Simulation summary

formula; space group; case; theory; remark; top zone-centre optical mode [cm⁻¹]
Ga3Al2P2Sb3; R3m; +6.75% shear strain between [11-20] and [1-100]; DFT-r2SCAN; without LO-TO splitting; 422